We ran r2SCAN on TaRhCoZn (I4̄m2) (pressure: 20 GPa) and found that its lowest ω_opt(Γ) (< 0 if imaginary) is 169.4 cm⁻¹.
When Cd₅STe₄ (I4̄) (+1.12% shear, axes [001] and [110]) is calculated with PET-OMat-S (machine-learned potential) (remark: without LO-TO splitting), the ω_max(Γ) is 235 cm⁻¹.
In experiments on unstrained MgSe (zinc blende, F-43m), the band gap is 4.05 eV (300 K). When B4 magnesium selenide (+2.25% strain applied along the [11̄00] axis) is calculated with MGGAC, the theoretical bandgap is 4.2 eV.
We ran r2SCAN on Ga5Al2P3Sb4 (R3m) (+3% biaxial strain in the (0001) plane) and found that its E(ε) − E(0) is 19.01 meV/atom and its average in-plane stress (tensile positive) is 3.829 GPa.
When Sc3Ni2Zn (P4/mmm) (+2.4% biaxial strain in the (100) plane, other dimensions held) is calculated with PBEsol, the ⟨d_NN⟩ is 2.768 Å, the minimum distance from Zn to its nearest neighbors is 2.908 Å and the distance from zinc to the furthest atom in its first coordination sphere is 3.320 Å.
When ScFeGa5 (P4/mmm) is calculated with HSE06 (remark: without LO-TO splitting), the ω_max(Γ) is 300 cm⁻¹.
When AlSbSiS (P3m1) is calculated with LDA, the theoretical bandgap is 0.7 eV.
We ran r2SCAN on PbCl2F (I4/mmm) and found that its m_e* is 0.28 m_0.
When SnSiGe₂ (P3m1) is calculated with LDA, the average DOS within approximately ±0.2 eV of the Fermi level is 0.100 states/eV per atom.
When MgCu2SnS4 (I-42m) is calculated with r2SCAN, the heat of formation is -0.8 eV per atom.
We ran r2SCAN on Cs4IF3 (Pm-3m) and found that its m_e* is 0.46 m_0.
We ran MACE-MPA-0 (machine-learned potential) on GaPbO₃ (P3̄1m) and found that its single-crystal elastic constant C44 is 4.49 GPa, its VRH Poisson's ratio is 0.261, its aggregate compressional wave velocity V_P is 2.849 km/s, its polycrystalline shear wave velocity is 1.621 km/s and its Debye temperature from elastic constants is 207.2 K.